Simulation summary

At the r2SCAN level, F<sub>13</sub>H<sub>8</sub>K<sub>7</sub>Mg<sub>7</sub> (space group #115) shows a heat of formation of -2.35 eV atom⁻¹.

At the r2SCAN level, MgNiO<sub>6</sub>Pr<sub>2</sub> (space group #159) shows a heat of formation of -2.71 eV atom⁻¹.

At the r2SCAN level, ClNa<sub>4</sub>O<sub>12</sub>V<sub>3</sub>Zn<sub>3</sub> (space group #173) shows a heat of formation of -2.22 eV atom⁻¹.

According to r2SCAN+U, Fe2VF6 (space group P42/mnm) has a heat of formation of -2.69 eV atom⁻¹.

At the r2SCAN+rVV10 level, Al<sub>2</sub>AsGeK (space group #62) shows a heat of formation of -0.40 eV atom⁻¹.

At the r2SCAN level, Br<sub>2</sub>HfO (space group #44) shows a heat of formation of -2.27 eV atom⁻¹.

At the r2SCAN level, C<sub>2</sub>Mo<sub>2</sub>Ti (space group #164) shows a heat of formation of -0.51 eV atom⁻¹.

According to r2SCAN+rVV10, AgZn2InTe4 (space group I-4) has a heat of formation of -0.42 eV atom⁻¹.

When PbTe (altaite, Fm-3m) is measured, the formation enthalpy is -68.6 kJ/mol, or -0.355 eV/atom (298.15 K). According to r2SCAN+rVV10, PbTe (space group #194) has a heat of formation of -0.47 eV atom⁻¹.

At the r2SCAN+rVV10 level, C<sub>6</sub>Na (space group #191) shows a heat of formation of 0.02 eV atom⁻¹.

At the r2SCAN level, AgAs<sub>6</sub> (space group #148) shows a heat of formation of 0.12 eV atom⁻¹.

According to r2SCAN+U, CuFeO(PO4) (space group Pnma) has a heat of formation of -1.87 eV atom⁻¹.

According to r2SCAN, Ba<sub>2</sub>C<sub>6</sub>F<sub>5</sub>Sr (space group #156) has a heat of formation of -2.24 eV atom⁻¹.

At the HSEsol level, AsH<sub>3</sub>Si<sub>6</sub> (space group #36) shows a heat of formation of 0.06 eV atom⁻¹.

At the r2SCAN+U level, Hg<sub>2</sub>Ni<sub>3</sub>O<sub>8</sub>Te (space group #12) shows a heat of formation of -1.01 eV atom⁻¹.

According to r2SCAN, GaMgMoTa<sub>9</sub> (space group #158) has a heat of formation of 0.01 eV atom⁻¹.